Simulation summary

With PBEsol, we obtain for ordered Ga₀.₅Al₀.₅As (P4̄m2, No. 115) (-4.5% (001) biaxial strain, out-of-plane dimension fixed) a lowest Γ-point phonon frequency excluding acoustic modes (imaginary reported as negative) of 58.54 cm-1.
With MACE-MPA-0+D3(BJ) (machine-learned potential), we obtain for Cd2HgZn3S6 (P3m1) a lowest Γ-point phonon frequency excluding acoustic modes (imaginary reported as negative) of 20.48 cm-1.
Calculations on CIn₂O (P3m1, No. 156) with optB88-vdW yield a lowest Γ-point phonon frequency excluding acoustic modes (imaginary reported as negative) of 72.17 cm-1.
With PET-OMAD-S+D3(BJ) (machine-learned potential), we obtain for C₂SiZr (R3m, No. 160) a lowest Γ-point phonon frequency excluding acoustic modes (imaginary reported as negative) of 138.3 cm-1.
With CHGNet 0.3.0 (machine-learned potential), we obtain for CdNiO₆Ti₂ (R3, No. 146) a lowest Γ-point phonon frequency excluding acoustic modes (imaginary reported as negative) of 96.85 cm-1.
Calculations on a two-dimensional structure of BiCl₃ (bismuth chloride) with SevenNet-0+D3(BJ) (machine-learned potential) yield a lowest Γ-point phonon frequency excluding acoustic modes (imaginary reported as negative) of -31.68 cm-1.
With r2SCAN, we obtain for AsBrMg₂ (R3m, No. 160) a lowest Γ-point phonon frequency excluding acoustic modes (imaginary reported as negative) of 50.46 cm-1.
With PBE, we obtain for BiLi₆NaO₆ (R3̄m, No. 166) a lowest Γ-point phonon frequency excluding acoustic modes (imaginary reported as negative) of -93.13 cm-1, a mean electronic dielectric constant ε_∞ of 3.872 and a directionally averaged long-wavelength refractive index of 1.968.
With r2SCAN+D4, we obtain for InAlN2 (P3m1) a lowest Γ-point phonon frequency excluding acoustic modes (imaginary reported as negative) of 150.8 cm-1.
Calculations on CoGeNiSi (P2₁, No. 4) with PET-OMat-S (machine-learned potential) yield a lowest Γ-point phonon frequency excluding acoustic modes (imaginary reported as negative) of 127.9 cm-1.
With PET-OMAD-S+D3(BJ) (machine-learned potential), we obtain for TiGeSiN4 (Pm) a lowest Γ-point phonon frequency excluding acoustic modes (imaginary reported as negative) of 97.82 cm-1.
Calculations on AlGaInSb₃ (Imm2, No. 44) (under +3% shear between [010] and [100]) with PBEsol yield a lowest Γ-point phonon frequency excluding acoustic modes (imaginary reported as negative) of 41.21 cm-1.
With PET-OMat-S (machine-learned potential), we obtain for CdCuO₄Zn₂ (Amm2, No. 38) a lowest Γ-point phonon frequency excluding acoustic modes (imaginary reported as negative) of 34.50 cm-1.
Calculations on inverse perovskite Ca₃OPb (P = 2 GPa) with PET-OMAD-S (machine-learned potential) yield a lowest Γ-point phonon frequency excluding acoustic modes (imaginary reported as negative) of 111.6 cm-1.
With GFN1-xTB (tight binding), we obtain for LiCdC12 (P6/mmm) a lowest Γ-point phonon frequency excluding acoustic modes (imaginary reported as negative) of 18.34 cm-1.
Calculations on dhcp aluminum (+3% (0001) biaxial strain) with r2SCAN yield a lowest Γ-point phonon frequency excluding acoustic modes (imaginary reported as negative) of 103.5 cm-1.
With PET-OMat-S (machine-learned potential), we obtain for C₂SiTi (R3m, No. 160) a lowest Γ-point phonon frequency excluding acoustic modes (imaginary reported as negative) of 151.9 cm-1.
Calculations on KLiH2S2 (P-4m2) (at 16 GPa) with PBEsol yield a lowest Γ-point phonon frequency excluding acoustic modes (imaginary reported as negative) of -493.2 cm-1.
With PBE, we obtain for rutile zinc fluoride (+1.6% (001) biaxial strain) a lowest Γ-point phonon frequency excluding acoustic modes (imaginary reported as negative) of 74.55 cm-1.
Calculations on Mg₂Sb (Fm3̄m, No. 225) with PBE yield a lowest Γ-point phonon frequency excluding acoustic modes (imaginary reported as negative) of 157.6 cm-1.
Calculations on gamma′-GaNi₃ with PBE yield a lowest Γ-point phonon frequency excluding acoustic modes (imaginary reported as negative) of 170.8 cm-1.
With PBE, we obtain for HfWO5 (Pmn21) a lowest Γ-point phonon frequency excluding acoustic modes (imaginary reported as negative) of -30.30 cm-1.
With PET-OMat-S+D3(BJ) (machine-learned potential), we obtain for ordered In₀.₂₅Ga₀.₇₅Se (P3m1, No. 156) a lowest Γ-point phonon frequency excluding acoustic modes (imaginary reported as negative) of 19.08 cm-1.
With LDA, we obtain for a two-dimensional structure of TiSe₂ (titanium diselenide) a lowest Γ-point phonon frequency excluding acoustic modes (imaginary reported as negative) of 139.9 cm-1.
Calculations on Br₈CdNa₆ (Fm3̄m, No. 225) with PBE+D3 yield a lowest Γ-point phonon frequency excluding acoustic modes (imaginary reported as negative) of 53.58 cm-1.
With MACE-MPA-0 (machine-learned potential), we obtain for PdCd3 (Pm-3m) a lowest Γ-point phonon frequency excluding acoustic modes (imaginary reported as negative) of 83.12 cm-1.
With PBEsol, we obtain for Al₄As₂PSb (Pm, No. 6) (-2% (001) biaxial strain) a lowest Γ-point phonon frequency excluding acoustic modes (imaginary reported as negative) of 46.84 cm-1.
Calculations on CaO₂OsSe (P4/mmm, No. 123) with SevenNet-0 (machine-learned potential) yield a lowest Γ-point phonon frequency excluding acoustic modes (imaginary reported as negative) of -193.8 cm-1.
Calculations on trigonal Te (P3221) with rev-vdW-DF2 yield a lowest Γ-point phonon frequency excluding acoustic modes (imaginary reported as negative) of 78.82 cm-1.
With PET-OMAD-S (machine-learned potential), we obtain for Al5P4As (Cm) a lowest Γ-point phonon frequency excluding acoustic modes (imaginary reported as negative) of 89.00 cm-1.
With PBEsol, we obtain for Cs2NaCuO2 (C2/m) a lowest Γ-point phonon frequency excluding acoustic modes (imaginary reported as negative) of 51.98 cm-1.
Calculations on Pb2PTaO6 (Amm2) with PBEsol yield a lowest Γ-point phonon frequency excluding acoustic modes (imaginary reported as negative) of -184.9 cm-1.